Simulation summary

Q: What does r2SCAN+rVV10 give for the band of the bend of CH bonded to two C and Ru (mixed with the C-C stretch of CH bonded to two C and Ru; the highest in wavenumber of 7 such; 2 modes per cell) at the reacting site after the step Ru(chd)(CO)3 → Ru(chd)(CO)2* + CO (chd = 1,3-cyclohexadiene) on β-phase Si$_3$N$_4$ (0001) surface with areal densities of 6.0 NH$_2$/nm² and 6.0 NH/nm² (1.5 nm² cell) (remark: such values missed their lab check in r2SCAN+rVV10; the product may have lower forms)?
A: The harmonic wavenumber of the band's lowest mode is 1419 cm-1 and the harmonic wavenumber of the band's highest mode is 1452 cm-1.

Task: estimate the r2SCAN+rVV10 result for the band of the bend of GeH bonded to Ge and two Si (2 modes per cell) at the reacting site after the step SiHCl3(g) → SiCl3* + H* (at the two atoms of one dimer (bare Ge and bare Ge)) on clean Si(001)-2×1 (2.4 nm² cell) (remark: the product may have lower forms).
Answer: harmonic wavenumber of the band's lowest mode 550 cm-1 and harmonic wavenumber of the band's highest mode 564 cm-1

Q: What does r2SCAN+rVV10 give for the band of the bend of CH bonded to two C and three Mo (mixed with the bend of CH bonded to two C, Mo and Pt; the 3rd highest in wavenumber of 4 such; 2 modes per cell) at the reacting site after the step Pt(MeCp)Me3 → Pt(MeCp)Me2* + Me* on pristine Mo(110) slab (1.1 nm² cell) (remark: such values missed their lab check in r2SCAN+rVV10; other bonds also changed, which the equation doesn't show; the product may have lower forms)?
A: The harmonic wavenumber of the band's lowest mode is 971 cm-1 and the harmonic wavenumber of the band's highest mode is 997 cm-1.

Task: estimate the r2SCAN+rVV10 result for the band of the bend of CH bonded to two C and Ru (the 8th highest in wavenumber of 8 such; 2 modes per cell) at the reacting site after the step Ru(chd)(CO)3 → Ru(chd)(CO)2* + CO (chd = 1,3-cyclohexadiene) on α-cristobalite SiO$_2$(101) surface with 4.9 single silanol groups per nm² (1.6 nm² cell) (remark: such values missed their lab check in r2SCAN+rVV10; the product may have lower forms).
Answer: harmonic wavenumber of the band's lowest mode 841 cm-1 and harmonic wavenumber of the band's highest mode 855 cm-1